Simulation summary

formula	system	functional	remark	result
hydroxylated (101) face of α-cristobalite SiO2 with 4.9 OH nm⁻² present as single silanols	band of the Si-O stretch of OH bonded to Al and Si (one mode per cell) at the reacting site after the step O-SiMe3* + AlMe2(OiPr) → O-AlMe(OiPr)* + SiMe4 (earlier: SiMe3(NMe2) binds at O-H and loses NMe2 as HNMe2), lateral cell size 1.6 nm²	rev-vdW-DF2	such values missed their lab check in r2SCAN+rVV10; the product may have lower forms; less sure, as it couples to atoms that were held	harmonic frequency ω 789 cm-1
bare (-111) surface of monoclinic HfO2	band of the antisymmetric deformation of CH3 bonded to Si (6 modes per cell) at the reacting site after the step SiMe3Cl → SiMe3* + Cl*, lateral cell size 1.3 nm²	GGA-PBEsol	such values missed their lab check in r2SCAN+rVV10; the product may have lower forms	harmonic vibrational frequency (intensity-weighted average) 1392 cm-1
pristine (0001) facet of alpha-Al2O3	band of the Al-O stretch of O bonded to three Al and Hf (mixed with the antisymmetric Al-O stretch of O bonded to three Al and Hf; Hf-O stretch of O bonded to three Al and Hf; one mode per cell) at the reacting site after the step HfCl4 → HfCl3* + Cl*, lateral cell size 1.4 nm²	r2SCAN+rVV10	such values missed their lab check in r2SCAN+rVV10; other bonds also changed, which the equation doesn't show; the product may have lower forms	harmonic frequency ω 760 cm-1
β-Si3N4(0001) with NH2 and NH coverages of 6.0 and 6.0 nm⁻²	band of the wag of NH2 bonded to Hf (mixed with the torsion of NH2 bonded to Hf; the higher in wavenumber of 2 such; one mode per cell) at the reacting site after the step N-Hf(NH2)(NMe2)2* + NH3 → N-Hf(NH2)2(NMe2)* + HNMe2 (earlier: Hf(NMe2)4 binds at N-H and loses NMe2 as HNMe2, then NH3 replaces the grafted group's NMe2 with NH2, releasing HNMe2), lateral cell size 1.5 nm²	rev-vdW-DF2	such values missed their lab check in r2SCAN+rVV10; the product may have lower forms	harmonic frequency ω 406 cm-1
clean Si(001)-2×1, with its top two layers of Ge	band of the rock of AsH2 bonded to Ge (one mode per cell) at the reacting site after the step AsH3(g) → AsH2* + H* (at the two atoms of one dimer (bare Ge and bare Ge)), lateral cell size 2.4 nm²	r2SCAN+rVV10	the product may have lower forms	harmonic frequency ω 620 cm-1; harmonic frequency with H replaced by D 443 cm-1
amorphous InGaZnO4 with 6.9 OH per nm²	band of the bend of OH bonded to two Zn (the higher in wavenumber of 2 such; one mode per cell) at the reacting site before the step O-H* + O-WF5* → (O)2WF4* + HF (earlier: WF6 binds at O-H and loses F as HF), 1.2 nm² cell	rev-vdW-DF2	such values missed their lab check in r2SCAN+rVV10; one small patch, and a learned potential made the glass	harmonic frequency ω 890 cm-1
GaN	F–Cd complex (F_i–Cd_Ga), charge -1, C1 but nearly Cs symmetry, local vibrational mode: the 5th highest of 8, mostly of atoms other than the defect's F, in a phonon gap	r²SCAN	its lab check passed, but had no case like this	harmonic frequency ω 489 cm-1; harmonic vibrational frequency with one ¹⁴N atom 2.34 Å from the defect's F replaced by ¹⁵N 477 cm-1
bare Mo(110)	band of the antisymmetric Ta-Cl stretch of Cl bonded to Mo and Ta (mixed with the symmetric Mo-Cl stretch of Cl bonded to three Mo; one mode per cell) at the reacting site after the step TaCl5 → TaCl4* + Cl*, 1.1 nm² cell	r2SCAN+rVV10	such values missed their lab check in r2SCAN+rVV10; the product may have lower forms	harmonic frequency ω 309 cm-1
Ir(111) (clean)	band of the umbrella of CH3 bonded to C (2 modes per cell) at the reacting site after the step ZnEt2 → ZnEt* + Et*, lateral cell size 1.0 nm²	GGA-PBEsol	such values missed their lab check in r2SCAN+rVV10; the product may have lower forms	harmonic vibrational frequency (intensity-weighted average) 1333 cm-1